We ran DFT-r2SCAN on YCoIn2 [Cmcm] and found that its electrons per atom (filled shells, Y 4d) is 2.1, its band centre from the Fermi level (filled shells, Y 4d) is -2.05 eV, its electrons per atom (filled shells, Co 3d) is 7.8, its band centre from the Fermi level (filled shells, Co 3d) is -2.00 eV, its electrons per atom (filled shells, In 5s) is 1.1 and its band centre from the Fermi level (filled shells, In 5s) is -5.91 eV. When C6H8Li2O4 [P-1] is calculated with r²SCAN with spin–orbit coupling, the r2SCAN gap with the coupling is 5.49 eV. When CeYAsO2 [I4mm] is calculated with r²SCAN with spin–orbit coupling, the valence spin splitting is 39 meV, the valence spin splitting coefficient α is 0.62 eV Å and the conduction spin splitting is 82 meV. When Bi2Te3-type In2Te3 [R-3m] is calculated with r²SCAN+rVV10, the absorption of a small sphere in water (400 to 700 nm) is 12 μm²/μm³ and the absorption of a small sphere in water (700 to 1350 nm) is 4.4 μm²/μm³. We ran r²SCAN+rVV10 on cesium cerium chloride (CsCeCl5) [C2/c] and found that its band centre from the valence band top (filled shells, Cl 3p) is -1.20 eV. When C10H12Br4CoN2 [P-1] is calculated with r²SCAN+rVV10 shifted to the HSE06 gap, the refractive index at long wavelengths is 1.73, the electronic permittivity is 2.98, the refractive index at 589 nm is 1.76, the birefringence at long wavelengths is 0.159, the birefringence at 589 nm is 0.168 and the Abbe number is 29. When CuPtO2 [Pmna] is calculated with r²SCAN+U, the quadrupole coupling size (O) is 2.57 MHz and the highest NQR line (O) is 0.726 MHz. When ordered LaSb0.8As0.2 [I4/mmm] is calculated with r²SCAN+rVV10, the states at the Fermi level is 0.070 per eV per atom. We ran r²SCAN+rVV10 shifted to the HSE06 gap on francium lithium cadmium selenide (FrLiCdSe2) [I-4m2] and found that its refractive index at long wavelengths is 2.23, its electronic permittivity is 4.99, its refractive index at 589 nm is 2.38, its birefringence at long wavelengths is 0.036, its birefringence at 589 nm is 0.041 and its onset of direct absorption at 1 per μm is 2.53 eV. We ran DFT-r2SCAN on calcium yttrium sulfide (CaY2S3) [P-3m1] and found that its formation energy is -2.33 eV/atom. When the Mg-Au-Zn compound MgAu6Zn12 [R-3] is calculated with DFT-r2SCAN, the unscreened plasma energy of free electrons is 5.59 eV, the least unscreened plasma energy over polarisations is 5.29 eV, the lowest plasmon is 10.10 eV, the plasmonic quality −ε1/ε2 at 633 nm is 0.54, the sunlight absorbed by an opaque piece is 27 % and the daylight through a 10 nm film is 14 %. We ran DFT-r2SCAN on Pd8BiSe2 [P-1] and found that its mean Bader charge (Pd) is -0.06 e, its mean Bader charge (Bi) is 0.66 e and its mean Bader charge (Se) is -0.11 e.